When In2O3 in P-4m2 is calculated with PBEsol, the calculated density is 6.557 g cm⁻³, the mean distance to the closest neighbouring atom is 2.194 Å, the unit-cell edge length a is 3.680 Å, the lattice parameter c is 5.193 Å and the average nearest-neighbor distance at the 6-coordinate In site is 2.222 Å. Experiment gives In2O3 (bcc, Ia-3) a density of 7.18 g/cm³.